Calculated properties

compound & system & functional & remark & energy of the crystal that it was cut from relative to the bulk monoclinic (P21/c) phase [meV per cation] \\
\hline
freestanding HfO$_2$ membrane with (111) faces and 8 cation layers, derived from the polar oIII polymorph (Pca2_1) & polar c axis, coverage of 4 H$_2$O per 45 Å² on each face & LDA on r2SCAN+rVV10 geometries & not checked against measurements & 48.6 \\
freestanding Hf$_{0.5}$Zr$_{0.5}$O$_2$ membrane with (001) faces and 8 cation layers, derived from the polar oIII polymorph (Pca2_1) & bare slab with optimized in-plane lattice, c as the polar axis, Hf planes alternating with Zr planes, areas and positive/negative faces defined as cut & r2SCAN on r2SCAN+rVV10 geometries & not checked against measurements & 55.3 \\
freestanding ZrO$_2$ membrane with (001) faces and 6 cation layers, derived from the polar oIII polymorph (Pca2_1) & 2 NH$_3$ added per 27 Å² cell on each of the two surfaces, polar c axis, (+) and (−) faces those of the as-cut slab & HSE06 on r2SCAN+rVV10 geometries & not checked against measurements & 62.7 \\